| Formula | Space group | Case | Method | Remark | Result |
|---|---|---|---|---|---|
| beta-gallia | - | Ga vacancy neighboring a substitutional Ge impurity at the Ga site, charge -1, spin 1/2, on the Ga site with 4 O at a mean 1.84 Å and the Ga site with 4 O at a mean 1.84 Å, about Cs symmetry, nucleus: Ga with 6 O at 1.91 to 2.12 Å, 2.01 Å from the atom with the most spin | PBEsol on HSE06 geometries | this charge is never the stable one; the isotropic part lacks core polarization | gallium-69 contact hyperfine constant -72.2 MHz; ⁶⁹Ga anisotropic hyperfine parameter b (A∥ = a + 2b) 0.31 MHz |
| β-silicon nitride | P63/m | N on the Si site, spin state with total moment 1 μB for defect charge -4 and 0 μB for defect charge -5 | HISS | one charge is never the lowest (negative U); the same atoms are lower as another defect; an unsure charge correction | mass-weighted displacement ΔQ between charge states -4 and -5 3.54 amu^½ Å; largest atomic displacement between the -4 and -5 charge states 0.60 Å |